DFT results

According to DFT-PBEsol, Hg<sub>2</sub>SSe in P-4m2 has a ρ of 7.789 g/cm^3, a mean nearest-neighbour (NN) spacing of 2.587 Å, an a of 4.256 Å, a unit-cell edge length c of 6.027 Å and a ⟨d<sub>NN</sub>⟩ (Hg site, 4-fold coordination) of 2.608 Å.